rhombohedral Sc₂Mg₃Zn₃ in R3m | DFT-r2SCAN | states at the Fermi level: 0.37 per eV per atom